DFT results

Within DFT-r2SCAN, VC (vanadium carbide) in Fm-3m (under [111] uniaxial tensile stress) (remark: run without spin, though a magnetic state lies lower at the highest stress; past the first instability in r2SCAN) is found to have a transverse strain along [1-10] at 25% tensile strain of -5.0 %, a transverse strain along [1-10] at 27.5% tensile strain of -5.6 %, a transverse strain along [1-10] at 30% tensile strain of -6.1 %, a transverse strain along [1-10] at 32.5% tensile strain of -6.7 %, a transverse strain along [1-10] at 35% tensile strain of -7.5 % and a transverse strain along [1-10] at 37.5% tensile strain of -8.2 %.
Within DFT-r2SCAN, ZrN in Fm-3m (in tension along [221], other stresses relaxed) is found to have a transverse strain along [1-10] at 15% tensile strain of -3.7 %, a transverse strain along [1-10] at 17.5% tensile strain of -4.0 %, a transverse strain along [1-10] at 20% tensile strain of -4.3 %, a transverse strain along [1-10] at 22.5% tensile strain of -4.6 %, a transverse strain along [1-10] at 25% tensile strain of -4.7 % and a transverse strain along [1-10] at 27.5% tensile strain of -4.6 %.
Within DFT-r2SCAN, an ordered alloy with S substituting for 1 of 8 P atoms in InP (indium phosphide) in F-43m (charge-neutral In8P7S cell with F-43m symmetry, under [111] uniaxial tensile stress, remaining stresses zero) is found to have a transverse strain along [1-10] at 13.8% tensile strain of -2.7 %, a transverse strain along [1-10] at 14.4% tensile strain of -2.7 %, a transverse strain along [1-10] at 14.7% tensile strain of -2.7 % and a transverse strain along [1-10] at 15% tensile strain of -2.7 %.
Within DFT-r2SCAN, SiO2 in P42/mnm (rutile-type structure, in tension along [110], other stresses relaxed) is found to have a transverse strain along [001] at 1% tensile strain of -0.3 % and a transverse strain along [001] at 2.5% tensile strain of -0.6 %.
Within DFT-r2SCAN, W in Pm-3n (A15 structure, in tension along [100], other stresses relaxed) (remark: past the first instability in r2SCAN) is found to have a lateral strain ε_lat normal to the plane containing the load axis and [010] at 30% longitudinal tensile strain of -5.1 %, a lateral strain ε_lat normal to the plane containing the load axis and [010] at 32.5% longitudinal tensile strain of -5.3 %, a lateral strain ε_lat normal to the plane containing the load axis and [010] at 35% longitudinal tensile strain of -5.6 %, a lateral strain ε_lat normal to the plane containing the load axis and [010] at 37.5% longitudinal tensile strain of -5.8 % and a lateral strain ε_lat normal to the plane containing the load axis and [010] at 40% longitudinal tensile strain of -6.1 %.
Within DFT-r2SCAN, MgAl2O4 (magnesium aluminate) in Fd-3m (spinel structure, tensile strain along [100], other stress components free to relax) is found to have a lateral strain ε_lat normal to the plane containing the load axis and [010] at 15% longitudinal tensile strain of -4.0 %.
Within DFT-r2SCAN, CoSi2 (cobalt disilicide) in Fm-3m (C1 (fluorite) structure, fully relaxed tensile deformation in the [211] direction) (remark: past the first instability in r2SCAN) is found to have a lateral strain ε_lat normal to the plane containing the load axis and [01-1] at 17.5% longitudinal tensile strain of -0.1 %, a lateral strain ε_lat normal to the plane containing the load axis and [01-1] at 20% longitudinal tensile strain of -0.1 %, a lateral strain ε_lat normal to the plane containing the load axis and [01-1] at 22.5% longitudinal tensile strain of -0.1 %, a lateral strain ε_lat normal to the plane containing the load axis and [01-1] at 25% longitudinal tensile strain of 0.1 %, a lateral strain ε_lat normal to the plane containing the load axis and [01-1] at 26.2% longitudinal tensile strain of 0.2 % and a lateral strain ε_lat normal to the plane containing the load axis and [01-1] at 27.5% longitudinal tensile strain of 0.6 %.
Within DFT-r2SCAN, CrSi2 (chromium disilicide) in P6222 (C40 structure, uniaxial tension along [10-10], all other stress components relaxed) is found to have a lateral strain ε_lat normal to the plane containing the load axis and [-12-10] at 1% longitudinal tensile strain of -0.2 %, a lateral strain ε_lat normal to the plane containing the load axis and [-12-10] at 2.5% longitudinal tensile strain of -0.5 %, a lateral strain ε_lat normal to the plane containing the load axis and [-12-10] at 5% longitudinal tensile strain of -1.0 %, a lateral strain ε_lat normal to the plane containing the load axis and [-12-10] at 7.5% longitudinal tensile strain of -1.5 %, a lateral strain ε_lat normal to the plane containing the load axis and [-12-10] at 10% longitudinal tensile strain of -2.0 % and a lateral strain ε_lat normal to the plane containing the load axis and [-12-10] at 12.5% longitudinal tensile strain of -2.5 %.